Computed values

According to SevenNet-0 (machine-learned potential), Lu<sub>3</sub>ScGa<sub>2</sub>Al<sub>2</sub>O<sub>12</sub> in R3, #146 (remark: doubtful: the cell and its end members may not have kept one structure) has an energy relative to the composition-weighted average of Lu<sub>2</sub>GaAlO<sub>6</sub> and Sc<sub>2</sub>GaAlO<sub>6</sub> in their R3 forms of 2.915 meV/atom.